{"compound": "Li4Cu2SbAsS8 (101)", "space_group": "#81", "method": "r2SCAN", "surface energy [J/m2]": 0.40}